First-principles data

Q: What does LDA give for In₂Al₂N₃As [Cm, monoclinic] (remark: doubtful: it includes the strain energy of another functional's geometry)?
A: The ΔE_f is -0.52 eV per atom.

Task: estimate the r2SCAN+SOC result for In₅AlP₆ [P3m1, trigonal].
Answer: ΔE_f -0.42 eV per atom

Q: What does r2SCAN+D3(BJ) give for In₄BiSb₃S₄ [P1, triclinic]?
A: The ΔE_f is -0.48 eV per atom.

Q: What does r2SCAN+D3(BJ)-ATM give for Rh₂GaB₂ [I4/mmm, tetragonal]?
A: The ΔE_f is -0.38 eV per atom.

Task: estimate the TM result for La₂AlTe [P4/mmm, tetragonal].
Answer: ΔE_f -0.85 eV per atom

Q: What does PET-OMat-S (machine-learned potential) give for Na₂AcYTe₄ [P2/m, monoclinic]?
A: The ΔE_f is -1.36 eV per atom.

Q: What does vdW-DF3-opt2 give for NaMg2AlS4 [I-42m]?
A: The ΔE_f is -1.45 eV per atom.

Task: estimate the MACE-MPA-0 (machine-learned potential) result for Hf₃BN [R3m, rhombohedral].
Answer: ΔE_f -0.92 eV per atom

Task: estimate the AM05 result for Mg₂CdO₃ [Immm, orthorhombic] (remark: doubtful: it includes the strain energy of another functional's geometry).
Answer: ΔE_f -2.03 eV per atom

Task: estimate the PET-MAD-S 1.6 (machine-learned potential) result for LaAgZnSb₂ [P3m1, trigonal].
Answer: ΔE_f -0.63 eV per atom

Q: What does LDA give for CsSrIrH6 [F-43m] (remark: doubtful: it includes the strain energy of another functional's geometry)?
A: The ΔE_f is -0.57 eV per atom.

Task: estimate the r2SCAN+D3(BJ) result for CaMgGe3 [Pmn21].
Answer: ΔE_f -0.25 eV per atom